Q: What does r²SCAN give for LiIrO₃ [Pmma, #51] (no spin)?
A: The mean atomic volume is 10 A^3/atom.

Q: What does rev-vdW-DF2 give for Ga₈ZrGe₃Br₃₂ [C2/m, #12]?
A: The E_f is -0.8 eV/atom.

Q: What does r²SCAN give for KCu₂NbSe₄ [Ama2, #40]?
A: The r2SCAN electronic dielectric constant is 5.66.

Q: What does r2SCAN+rVV10 give for the (120) face of Cu₂CdSiSe₃S [Pmn2₁, #31]?
A: The surface energy is 0.4 J/m².

Task: estimate the r2SCAN+U result for Ni₂SnO₄ [Fd3̄m, #227].
Answer: largest atomic magnetic moment 1.70 μB, saturation magnetization 0.00 T and energy gain of the FM state over the most stable alternative spin configuration -4 meV per magnetic atom

Q: What does r²SCAN give for Mg₂Rh [I4/mmm, #139]?
A: The E_f is -0.4 eV/atom.

Q: What does the study of a defect (r2SCAN, against HSE06's band edges) give for Fe_Al in In₂AlP₃ [I4̄m2, #119]?
A: The defect formation enthalpy at mid-gap EF under the growth conditions most favourable to the defect is 1.38 eV and the ΔHf of the defect at EF = E_VBM + Eg/2 on its energetically preferred site, in its most favorable growth limit is 1.38 eV.

Q: What does HSE give for Cu₈Ti₁₅SnO₄₀ [P1, #1]?
A: The E_f is -2.5 eV/atom.